Computed values

formula & symmetry & system & functional & remark & result \\
\hline
BaYCuTe3 & Cmcm & electrons & r2SCAN + spin-orbit coupling & The undoped crystal's own electrons and holes change the coefficient by 10 μV/K or more up to 10¹⁸ per cm³ at 600 K and up to 10¹⁹ at 900 K, and the second set's often at heavier doping and lower temperature too. Those values hang on the gap, and on giving electrons and holes the same relaxation time. r2SCAN usually makes a gap too narrow. HSE06 gives these bands a gap of 0.90 eV & Seebeck coefficient (1e+18 cm⁻³ doping, 600 K) -497 μV K⁻¹; Seebeck coefficient (1e+19 cm⁻³ doping, 600 K) -315 μV K⁻¹; Seebeck coefficient (1e+20 cm⁻³ doping, 600 K) -137 μV K⁻¹ \\
CdSiAsP & I212121 & electrons & r2SCAN + spin-orbit coupling & - & Seebeck coefficient (1e+18 cm⁻³ doping, 600 K) -520 μV K⁻¹; Seebeck coefficient (1e+19 cm⁻³ doping, 600 K) -328 μV K⁻¹; Seebeck coefficient (1e+20 cm⁻³ doping, 600 K) -165 μV K⁻¹; Seebeck coefficient (1e+21 cm⁻³ doping, 600 K) -77 μV K⁻¹ \\
delafossite AgInO2 & - & electrons & HSE06 + spin-orbit coupling & - & Seebeck coefficient (1e+18 cm⁻³ doping, 600 K) -442 μV K⁻¹; Seebeck coefficient (1e+19 cm⁻³ doping, 600 K) -249 μV K⁻¹; Seebeck coefficient (1e+20 cm⁻³ doping, 600 K) -90 μV K⁻¹ \\
CsCu2Cl3 & Cmcm & electrons & HSE06 + spin-orbit coupling & - & Seebeck coefficient (1e+18 cm⁻³ doping, 600 K) -464 μV K⁻¹; Seebeck coefficient (1e+19 cm⁻³ doping, 600 K) -270 μV K⁻¹; Seebeck coefficient (1e+20 cm⁻³ doping, 600 K) -104 μV K⁻¹ \\